DFT results

| compound | symmetry | system | method | result | observed |
|---|---|---|---|---|---|
| ScInSe2 | P63/mmc | - | r²SCAN | calculated density 5.195 g/cm3; mean nearest-neighbour distance 2.851 Å; unit cell dimension a 3.905 Å; cell length c 15.38 Å; average Se-site bond length (3 nearest neighbors) 2.724 Å | - |
| AuInGeO4 | I-4 | - | GGA-PBEsol | calculated density 7.035 g/cm3; mean nearest-neighbour distance 1.895 Å; unit cell dimension a 5.753 Å; average Au-site bond length (4 nearest neighbors) 2.323 Å | - |
| B2Al3P2As3 | R3m | - | r²SCAN | calculated density 3.544 g/cm3; mean nearest-neighbour distance 2.197 Å; unit cell dimension a 3.700 Å; cell length c 46.17 Å; average B-site bond length (4 nearest neighbors) 2.175 Å | - |
| ZrTa2Mo | P4/mmm | - | r²SCAN | calculated density 12.28 g/cm3; mean nearest-neighbour distance 2.830 Å; unit cell dimension a 3.244 Å; cell length c 7.056 Å; average Ta-site bond length (13 nearest neighbors) 3.018 Å | - |
| LaCuPdIn | R3m | - | r²SCAN | calculated density 8.031 g/cm3; mean nearest-neighbour distance 2.768 Å; unit cell dimension a 4.615 Å; cell length c 14.25 Å; average Cu-site bond length (10 nearest neighbors) 2.943 Å | - |
| SnTa2S4Se2 | C2/m | - | r2SCAN+D3(BJ) | calculated density 6.514 g/cm3; mean nearest-neighbour distance 2.535 Å; unit cell dimension a 12.18 Å; b 3.259 Å; cell length c 10.39 Å; conventional unit cell angle β 108.6 deg | - |
| TlCdInI3Br3 | P1 | - | HSE | calculated density 4.923 g/cm3; mean nearest-neighbour distance 2.860 Å; unit cell dimension a 7.353 Å; b 7.382 Å; cell length c 7.559 Å; mean interatomic distance between bromine and its 2 nearest neighbouring atoms 2.774 Å | - |
| In2PSb | Cm | - | HSE | calculated density 5.288 g/cm3; mean nearest-neighbour distance 2.627 Å; unit cell dimension a 14.55 Å; b 4.395 Å; cell length c 7.629 Å; conventional unit cell angle β 100.1 deg | - |
| Ga7N3Sb4 | R3 | - | HSE | calculated density 6.194 g/cm3; mean nearest-neighbour distance 2.218 Å; unit cell dimension a 10.03 Å; cell length c 9.393 Å; mean interatomic distance between antimony and its 4 nearest neighbouring atoms 2.621 Å | - |
| PtRh | R-3m | - | GGA-PBEsol | calculated density 17.35 g/cm3; mean nearest-neighbour distance 2.716 Å; unit cell dimension a 2.728 Å; cell length c 13.28 Å; average Rh-site bond length (12 nearest neighbors) 2.722 Å | - |
| LuGe2NbO8 | I-4 | - | r²SCAN | calculated density 7.186 g/cm3; mean nearest-neighbour distance 1.831 Å; unit cell dimension a 4.846 Å; cell length c 10.65 Å; average Lu-site bond length (8 nearest neighbors) 2.276 Å | - |
| VAs | I41md | - | r²SCAN | calculated density 6.991 g/cm3; mean nearest-neighbour distance 2.481 Å; unit cell dimension a 3.289 Å; cell length c 11.06 Å; average As-site bond length (6 nearest neighbors) 2.491 Å | VAs (Pnma): density = 6.28 g/cm³ |
| ZrTiMo | P3m1 | - | r²SCAN | calculated density 7.194 g/cm3; mean nearest-neighbour distance 2.766 Å; unit cell dimension a 4.574 Å; cell length c 2.994 Å; average Ti-site bond length (14 nearest neighbors) 3.061 Å | - |
| Rb2AcLaSe4 | P2/m | - | r²SCAN | calculated density 4.987 g/cm3; mean nearest-neighbour distance 3.179 Å; unit cell dimension a 7.858 Å; b 4.536 Å; cell length c 8.385 Å; conventional unit cell angle β 108.2 deg | - |
| L21 TiCo2Al | - | biaxially strained by +3.6% in the (001) plane | r²SCAN | calculated density 6.283 g/cm3; mean nearest-neighbour distance 2.550 Å; shortest Co–neighbor distance in the first coordination shell 2.550 Å; longest Co–X distance (X = first-shell neighbor) 2.550 Å; strain perpendicular to the (001) plane -2.671 % | - |
| Cd2Zn3Te5 | R3m | - | r²SCAN | calculated density 5.640 g/cm3; mean nearest-neighbour distance 2.696 Å; unit cell dimension a 4.435 Å; cell length c 54.93 Å; average Te-site bond length (4 nearest neighbors) 2.728 Å | - |
| AgLaF4 | P4/mmm | - | r²SCAN | calculated density 5.631 g/cm3; mean nearest-neighbour distance 2.450 Å; unit cell dimension a 4.064 Å; cell length c 5.765 Å; average La-site bond length (8 nearest neighbors) 2.428 Å | - |
| SrGaP | P4/nmm | - | GGA-PBEsol | calculated density 4.011 g/cm3; mean nearest-neighbour distance 2.508 Å; unit cell dimension a 4.247 Å; cell length c 8.645 Å; average Ga-site bond length (first coordination sphere) 2.260 Å | - |
| K2YBiSeS3 | Pm | - | r²SCAN | calculated density 4.176 g/cm3; mean nearest-neighbour distance 2.896 Å; unit cell dimension a 7.179 Å; b 4.123 Å; cell length c 7.777 Å; conventional unit cell angle β 107.8 deg | - |
| W4Nb3 | I4/mmm | - | r²SCAN | calculated density 14.43 g/cm3; mean nearest-neighbour distance 2.770 Å; unit cell dimension a 3.215 Å; cell length c 22.59 Å; average W-site bond length (8 nearest neighbors) 2.781 Å | - |
| KNa2As | Fm-3m | - | r²SCAN | calculated density 2.710 g/cm3; mean nearest-neighbour distance 3.169 Å; unit cell dimension a 7.320 Å; average As-site bond length (8 nearest neighbors) 3.169 Å | - |
| Mg2SeS | P3m1 | 2 + 2 superlattice | r²SCAN | calculated density 2.724 g/cm3; mean nearest-neighbour distance 2.486 Å; unit cell dimension a 4.118 Å; cell length c 13.25 Å; mean interatomic distance between selenium and its 4 nearest neighbouring atoms 2.548 Å; mean interatomic distance between sulfur and its 4 nearest neighbouring atoms 2.473 Å | - |
| ordered CdSe0.5S0.5 | P-4m2 | 3/3 superlattice | r²SCAN | calculated density 5.151 g/cm3; mean nearest-neighbour distance 2.593 Å; unit cell dimension a 4.252 Å; cell length c 17.97 Å; mean interatomic distance between sulfur and its 4 nearest neighbouring atoms 2.557 Å; mean interatomic distance between selenium and its 4 nearest neighbouring atoms 2.645 Å | - |
| BaLaAgS2Se | Cmcm | - | HSE | calculated density 5.233 g/cm3; mean nearest-neighbour distance 2.732 Å; unit cell dimension a 4.269 Å; b 14.09 Å; cell length c 11.12 Å; average Ag-site bond length (4 nearest neighbors) 2.594 Å | - |